Simulation summary

Task: estimate the DFT (r2SCAN) result for the (201) surface of Ti2Si (I4/mcm).
Answer: surface energy 2.49 J m⁻²

Task: estimate the DFT (r2SCAN) result for the (210) surface of Mn2P (Fm-3m).
Answer: surface energy 1.34 J m⁻²

Q: What does DFT (r2SCAN) give for a (111)-oriented Cu2ZnSiSeS3 surface (Cm)?
A: The surface energy is 0.55 J m⁻².

Task: estimate the r²SCAN+rVV10 result for a (112)-oriented Y2Rh3AuHg2 surface (P-4m2).
Answer: surface energy 1.39 J m⁻²

Q: What does r²SCAN+rVV10 give for a (100)-oriented CdSbAs surface (I2_12_12_1)?
A: The surface energy is 0.64 J m⁻².

Q: What does DFT (r2SCAN) give for a (21-31)-oriented ordered Hf0.125Ti0.875 surface (P-6m2)?
A: The surface energy is 2.18 J m⁻².

Task: estimate the r²SCAN+D4 result for the (010) surface of S (C2/c).
Answer: surface energy 0.09 J m⁻²

Task: estimate the DFT (r2SCAN) result for a (331)-oriented luzonite-type Ga0.75Al0.25As surface (remark: may be polar).
Answer: surface energy 0.96 J m⁻²

Q: What does DFT (r2SCAN) give for the (1-10) surface of Li4MoO5 (P-1)?
A: The surface energy is 0.69 J m⁻².

Q: What does DFT (r2SCAN) give for a (21-31)-oriented Hf2MnAl3 surface (R-3m)?
A: The surface energy is 2.03 J m⁻².

Task: estimate the DFT (r2SCAN) result for a (112)-oriented D022 TaPt3 surface (I4/mmm).
Answer: surface energy 2.06 J m⁻²

Task: estimate the DFT (r2SCAN) result for the (10-13) surface of UTi (P6/mmm).
Answer: surface energy 2.05 J m⁻²

Q: What does r²SCAN+rVV10 give for a (021)-oriented GaAlTeSe2 surface (Cc)?
A: The surface energy is 0.55 J m⁻².

Q: What does DFT (r2SCAN) give for a (11-2)-oriented Sn(PO4)Cl surface (C2/c)?
A: The surface energy is 0.75 J m⁻².

Task: estimate the DFT (r2SCAN) result for a (101)-oriented LaMn2B6 surface (Immm).
Answer: surface energy 2.20 J m⁻²

Task: estimate the DFT (r2SCAN) result for a (001)-oriented FeAsTe surface (P2_12_12) (nonmagnetic calculation).
Answer: surface energy 1.01 J m⁻²

Q: What does DFT (r2SCAN) give for a (001)-oriented CoPd2CuGe2 surface (Pmn2_1) (nonmagnetic calculation)?
A: The surface energy is 1.43 J m⁻².

Task: estimate the DFT (r2SCAN) result for a (100)-oriented Li6MgI8 surface (Fm-3m).
Answer: surface energy 0.13 J m⁻²

Task: estimate the DFT (r2SCAN) result for a (311)-oriented Suzuki phase Li6MgF8 surface.
Answer: surface energy 0.79 J m⁻²

Q: What does DFT (r2SCAN) give for a (001)-oriented NaSrP surface (P4/nmm)?
A: The surface energy is 0.60 J m⁻².

Task: estimate the DFT (r2SCAN) result for the (310) surface of MgNb2N4 (Fd-3m).
Answer: surface energy 1.49 J m⁻²

Task: estimate the DFT (r2SCAN) result for a (101)-oriented ZnGe2(NH3)2(CH3)2SeS3 surface (P1) (remark: may be polar).
Answer: surface energy 0.19 J m⁻²

Task: estimate the r²SCAN+rVV10 result for a (11-23)-oriented Sc2MnCo3 surface (P6_3/mmc).
Answer: surface energy 2.33 J m⁻²

Q: What does DFT (r2SCAN) give for the (10-13) surface of Ti2VGa (P-6m2)?
A: The surface energy is 1.97 J m⁻².

Q: What does DFT (r2SCAN) give for a (10-10)-oriented RbAu surface (P6_3/mmc)?
A: The surface energy is 0.23 J m⁻².

Q: What does DFT (r2SCAN) give for a (201)-oriented Y2Cr2C3 surface (C2/m)?
A: The surface energy is 1.54 J m⁻².

Q: What does DFT (r2SCAN) give for the (01-12) surface of NaFeO2 (R32)?
A: The surface energy is 0.74 J m⁻².

Task: estimate the r²SCAN+rVV10 result for a (0001)-oriented GeSb2S4 surface (R-3m).
Answer: surface energy 0.15 J m⁻²

Q: What does DFT (PBEsol) give for a (10-11)-oriented Re3Si surface (R-3c) (remark: perhaps lowered by a distortion)?
A: The surface energy is 2.53 J m⁻².

Q: What does r²SCAN+rVV10 give for a (11-20)-oriented Rb2HfW3O12 surface (R-3m)?
A: The surface energy is 0.89 J m⁻².

Task: estimate the DFT (r2SCAN) result for the (110) surface of LiCd2AlTe4 (I-4).
Answer: surface energy 0.38 J m⁻²

Task: estimate the DFT (r2SCAN) result for the (112) surface of Sc3RhC4 (Immm).
Answer: surface energy 1.54 J m⁻²